Calculated properties

compound; space group; system; theory; average strain perpendicular to the loading direction [%]
NaAuTe; #194; -1% strain applied along the [0001] axis; PBE; 0.063
ScPb2NbO6; #25; +1.6% strain applied along the [010] axis; r2SCAN; -0.547
In2GaSeS3; #156; +3% strain applied along the [11-20] axis; r2SCAN+D3(BJ); -1.334
BaIrAgIn2; I4mm; +0.5% uniaxial strain along [110]; r2SCAN; -0.149